Calculations on galena (PbS) in Fm3̄m with r2SCAN+rVV10 yield a spontaneous polarisation of 0.0 μC/cm2.
With r2SCAN+rVV10, we obtain for Sc₂CeRb₂S₆ in C2/m (at a temperature of 600 K) a lattice thermal conductivity along the a axis within a single 100 nm grain of 1.1 W/(m K), an intragranular κ_lat along the b axis (grain size 100 nm) of 1.1 W/(m K) and a lattice contribution to the thermal conductivity along c within one grain of size 100 nm of 0.67 W/(m K).